First-principles data

Crystal  Symmetry  Method  Computed band gap [eV]
rhombohedral ordered Mg₀.₄Zn₀.₆S₀.₂Se₀.₈  R3m, rhombohedral  r2SCAN meta-GGA  2.17